Calculations on TaMo₂B₆ in R3̄m with PET-OMAD-S (machine-learned potential) yield a bulk modulus B0 of 287 GPa.